(100) ZrCuSiAs surface [P4/nmm], 3.6 Å slab; DFT-PBE (remark: doubtful: it includes the strain energy of another functional's geometry); surface energy γ: 1.43 J m⁻²
(001) bcc Fe surface, 7.0 Å slab; MEAM (force field); surface energy γ: 2.51 J m⁻²; vs experiment: Fe (Im-3m): mean surface energy = 1.95 J/m² (in ultra high vacuum or helium)
(10-10) hcp Ni surface [P6_3/mmc], 8.5 Å slab; DFT-PBEsol; surface energy γ: 2.34 J m⁻²; vs experiment: Ni (Fm-3m): mean surface energy = 1.82 J/m²
(11-20) ZnSiCS surface [R3m], 4.9 Å slab; PBE+D3(BJ) (remark: doubtful: it includes the strain energy of another functional's geometry); surface energy γ: 1.44 J m⁻²